Calculated properties

Q: What does r²SCAN give for Ni4Cu3LaO12 in Im-3?
A: The maximum on-site magnetic moment is 0.93 Bohr magnetons, the magnetization is 0.25 T, the magnitude of the spin polarisation P at the Fermi energy is 100 % and the energy change from FM to the most stable non-FM ordering is 19 meV per magnetic atom.

Q: What does r²SCAN give for ZnCo2Mo in Fm-3m?
A: The maximum on-site magnetic moment is 1.15 Bohr magnetons, the magnetization is 0.48 T, the magnitude of the spin polarisation P at the Fermi energy is 74 % and the energy change from FM to the most stable non-FM ordering is 10 meV per magnetic atom.

Q: What does r2SCAN+U give for Al3UMo4O20 in P-1 (remark: the magnetic order is undecided)?
A: The maximum on-site magnetic moment is 0.73 Bohr magnetons, the magnetization is 0.00 T and the energy change from FM to the most stable non-FM ordering is -1 meV per magnetic atom.

Task: estimate the r2SCANh result for NiGe2F6 in Pa-3.
Answer: maximum on-site magnetic moment 1.76 Bohr magnetons, magnetization 0.00 T and energy change from FM to the most stable non-FM ordering -2 meV per magnetic atom

Q: What does r²SCAN give for Sr7Ag24BeF48 in Cm?
A: The maximum on-site magnetic moment is 0.48 Bohr magnetons, the magnetization is 0.02 T and the energy change from FM to the most stable non-FM ordering is -1 meV per magnetic atom.

Q: What does r²SCAN give for NbMnYCaO6 in Pc?
A: The maximum on-site magnetic moment is 4.10 Bohr magnetons, the magnetization is 0.00 T and the energy change from FM to the most stable non-FM ordering is -11 meV per magnetic atom.

Q: What does r²SCAN give for KCo3O6 in Pmm2?
A: The maximum on-site magnetic moment is 0.78 Bohr magnetons, the magnetization is 0.00 T and the energy change from FM to the most stable non-FM ordering is -10 meV per magnetic atom.

Task: estimate the r²SCAN result for W8Cr2N11 in Cmmm.
Answer: maximum on-site magnetic moment 1.52 Bohr magnetons, magnetization 0.00 T, magnitude of the spin polarisation P at the Fermi energy 0.00 % and energy change from FM to the most stable non-FM ordering -63 meV per magnetic atom

Q: What does r2SCAN+rVV10 give for VMnP in P4/nmm?
A: The maximum on-site magnetic moment is 2.07 Bohr magnetons, the magnetization is 0.00 T and the magnitude of the spin polarisation P at the Fermi energy is 0.00 %.

Task: estimate the r²SCAN result for Pt9Ni20 in P-3 (remark: the magnetic order is undecided).
Answer: maximum on-site magnetic moment 0.84 Bohr magnetons, magnetization 0.56 T, magnitude of the spin polarisation P at the Fermi energy 60 % and energy change from FM to the most stable non-FM ordering 1 meV per magnetic atom

Q: What does r2SCAN+rVV10 give for Ni11Ge3Se2 in I4/mmm (remark: the magnetic order is undecided)?
A: The maximum on-site magnetic moment is 0.21 Bohr magnetons, the magnetization is 0.00 T, the magnitude of the spin polarisation P at the Fermi energy is 0.00 % and the energy change from FM to the most stable non-FM ordering is -1.2 meV per magnetic atom.

Q: What does r2SCAN+U give for Ti16Fe12Ca3GeO48 in Cm (remark: the magnetic order is undecided)?
A: The maximum on-site magnetic moment is 3.44 Bohr magnetons, the magnetization is 0.67 T and the energy change from FM to the most stable non-FM ordering is 0.0 meV per magnetic atom.